Calculated properties

| crystal | space group | functional | result |
|---|---|---|---|
| monoclinic PdAuGa2 | C2/m, monoclinic | r²SCAN | shortest Pd–Ga distance 2.57 angstrom; shortest Au–Ga distance 2.65 angstrom |
| CaY2Al2 | P4/mbm | r²SCAN | ε″ (interband, 0.5 eV) 31; ε″ (interband, 0.75 eV) 39; ε″ (interband, 1 eV) 36; ε″ (interband, 1.25 eV) 25; ε″ (interband, 1.5 eV) 28; ε″ (interband, 2 eV) 12 |